First-principles data

1. SrLaCuO4 in I4mm, (100) surface, 9.5 Å film: LDA density of states within about 0.2 eV of the Fermi level 0.351 states/eV per atom
2. Co2AlSi2(11-20) surface in P-3m1, 5.8 Å thick film: PBE density of states within about 0.2 eV of the Fermi level 0.586 states/eV per atom
3. AgAl(10-10) surface in P-3m1, 7.7 Å thick film: r2SCAN (remark: doubtful) density of states within about 0.2 eV of the Fermi level 0.290 states/eV per atom
4. Pt3Au2Cu in C2/m, (100) surface, 8.6 Å film: PBE (remark: doubtful) density of states within about 0.2 eV of the Fermi level 0.708 states/eV per atom